Simulation summary

| Crystal | Symmetry | Method | Remark | Result |
|---|---|---|---|---|
| Σ25 (430)[001] symmetric tilt grain boundary in CsCl-type IrAl | - | DFT (r2SCAN) | a lower structure may exist | minimum Al-Al distance 2.50 angstrom; closest Al-Ir approach 2.45 angstrom; minimum Ir-Ir distance 2.68 angstrom |
| Σ9 (221)[1-10] symmetric tilt grain boundary in CsCl-type RhAl | - | DFT (r2SCAN) | - | minimum Al-Al distance 2.79 angstrom; closest Al-Rh approach 2.38 angstrom; minimum Rh-Rh distance 2.70 angstrom |
| the Σ37 (743)[-111] symmetric tilt grain boundary in CsCl-type RuAl | - | DFT (r2SCAN) | may depend on the cell's size | minimum Al-Al distance 2.62 angstrom; closest Al-Ru approach 2.42 angstrom; minimum Ru-Ru distance 2.50 angstrom |
| the Σ65 (810)[001] symmetric tilt grain boundary in fcc Al | - | DFT (r2SCAN) | - | minimum Al-Al distance 2.49 angstrom |
| (332)[1-10] symmetric tilt grain boundary in θ-CuAl2 | - | DFT (r2SCAN) | may include another fault beside the boundary | minimum Al-Al distance 2.67 angstrom; closest Al-Cu approach 2.51 angstrom; minimum Cu-Cu distance 2.40 angstrom |
| Σ15 (5-12)[11-2] symmetric tilt grain boundary in CsCl-type NiAl | - | DFT (r2SCAN) | - | minimum Al-Al distance 2.72 angstrom; closest Al-Ni approach 2.27 angstrom; minimum Ni-Ni distance 2.45 angstrom |
| MoAl4 | Cm | rev-vdW-DF2 | - | minimum Al-Al distance 2.634 angstrom; d_min(Al-Mo) 2.538 angstrom; minimum Mo-Mo distance 3.362 angstrom |
| Σ11 (113)[1-10] symmetric tilt grain boundary in L12 Al3Sc | - | DFT (r2SCAN) | - | minimum Al-Al distance 2.71 angstrom; closest Al-Sc approach 2.82 angstrom; minimum Sc-Sc distance 2.94 angstrom |